Simulation summary

## Sn3SiO8 (space group C2/m)
rigid-ion Morse (force field) results
Hill shear modulus: 119.8 GPa
Young's modulus (Voigt–Reuss–Hill average): 306.7 GPa

## Sn3Ge3Se2STe3 (space group Cm, #8)
MACE-MPA-0 (machine-learned potential) results
Hill shear modulus: 13.78 GPa
Young's modulus (Voigt–Reuss–Hill average): 35.76 GPa
highest phonon frequency at q = 0 for the cell used in the calculation: 197.0 cm⁻¹
E_mix (ref. SnGeSeTe and SnGeSTe, both R3m): -1.140 meV atom⁻¹
isotropic Poisson ratio (VRH): 0.298
speed of sound (longitudinal, polycrystalline): 2.917 km/s

## CdZn4S4Se (space group R3m)
PET-OMAD-S (machine-learned potential) results
Hill shear modulus: 28.46 GPa
Young's modulus (Voigt–Reuss–Hill average): 74.98 GPa
elastic stiffness coefficient c11: 105.5 GPa
elastic stiffness coefficient c12: 52.19 GPa
elastic stiffness coefficient c13: 41.53 GPa
elastic stiffness coefficient c33: 135.1 GPa

## potassium yttrium tetrafluoride (space group R-3m, #166)
DFT (PBE) results
Hill shear modulus: 26.41 GPa
Young's modulus (Voigt–Reuss–Hill average): 67.13 GPa
elastic stiffness coefficient c11: 97.25 GPa
elastic stiffness coefficient c12: 44.56 GPa
elastic stiffness coefficient c13: 25.10 GPa

## Cd6S3Te2Se (space group P31m, #157)
PET-OMat-S (machine-learned potential) results
Hill shear modulus: 14.29 GPa
Young's modulus (Voigt–Reuss–Hill average): 38.67 GPa
highest phonon frequency at q = 0 for the cell used in the calculation: 245.0 cm⁻¹
E_mix (ref. Cd2SSe and Cd2STe, both P3m1): -0.353 meV atom⁻¹
isotropic Poisson ratio (VRH): 0.353
speed of sound (longitudinal, polycrystalline): 3.514 km/s

## hafnium zirconium nitride Hf6ZrN7 (space group C2/m, #12)
PET-OMAD-S (machine-learned potential) results
Hill shear modulus: 155.6 GPa
Young's modulus (Voigt–Reuss–Hill average): 389.9 GPa
isotropic Poisson ratio (VRH): 0.253

## Mn-Fe-Co compound MnFe2Co (space group P4mm, #99)
PET-OMat-S (machine-learned potential) results
Hill shear modulus: 90.31 GPa
Young's modulus (Voigt–Reuss–Hill average): 220.5 GPa
elastic stiffness coefficient c11: 214.8 GPa
elastic stiffness coefficient c12: 90.39 GPa
elastic stiffness coefficient c13: 89.33 GPa
elastic stiffness coefficient c33: 216.2 GPa

## TaNbN (space group P4/nmm)
PET-MAD-S 1.6 (machine-learned potential) results
Hill shear modulus: 117.7 GPa
Young's modulus (Voigt–Reuss–Hill average): 304.3 GPa
elastic stiffness coefficient c11: 413.3 GPa
elastic stiffness coefficient c12: 212.3 GPa
elastic stiffness coefficient c13: 152.0 GPa
elastic stiffness coefficient c33: 356.1 GPa

## ordered In0.5GaAl1.5PN2 (space group Cm, #8)
PET-MAD-S 1.6 (machine-learned potential) results
Hill shear modulus: 70.89 GPa
Young's modulus (Voigt–Reuss–Hill average): 180.7 GPa
highest phonon frequency at q = 0 for the cell used in the calculation: 709.7 cm⁻¹
E_mix (ref. InGa2Al3P6 and InGa2Al3N6, both P1): 281.2 meV atom⁻¹
isotropic Poisson ratio (VRH): 0.274
calculated Vickers hardness (empirical relation): 10.71 GPa

## Hf2ZrS4Se2 (space group C2/m, #12)
r2SCAN+D3(BJ) results
Hill shear modulus: 24.97 GPa
Young's modulus (Voigt–Reuss–Hill average): 60.76 GPa
isotropic Poisson ratio (VRH): 0.216

## ordered Pt5CdAs0.5P0.5 (space group I4/mmm, #139)
PET-OMat-S (machine-learned potential) results
Hill shear modulus: 51.15 GPa
Young's modulus (Voigt–Reuss–Hill average): 140.5 GPa
highest phonon frequency at q = 0 for the cell used in the calculation: 287.2 cm⁻¹
E_mix (ref. Pt5CdAs and Pt5CdP, both P4/mmm): 3.604 meV atom⁻¹
isotropic Poisson ratio (VRH): 0.373
speed of sound (longitudinal, polycrystalline): 3.921 km/s

## ordered K4Sb2.5P0.5 (space group Cm, #8)
PET-MAD-S 1.6 (machine-learned potential) results
Hill shear modulus: 10.04 GPa
Young's modulus (Voigt–Reuss–Hill average): 24.85 GPa
highest phonon frequency at q = 0 for the cell used in the calculation: 308.6 cm⁻¹
E_mix (ref. K4Sb3 and K4P3, both Cmcm): 16.58 meV atom⁻¹
isotropic Poisson ratio (VRH): 0.238
speed of sound (longitudinal, polycrystalline): 3.143 km/s